Computed values

cubic CaF2, Nb replacing Ca (Nb_Ca) by r2SCAN -> nearest-neighbour Nb–F distance, charge state +3 1.97 Å, Nb displacement from the ideal lattice site, charge state +3 0.01 Å, nearest-neighbour Nb–F distance, charge state +2 2.07 Å, Nb displacement from the ideal lattice site, charge state +2 0.02 Å, nearest-neighbour Nb–F distance, charge state +1 2.22 Å, Nb displacement from the ideal lattice site, charge state +1 0.00 Å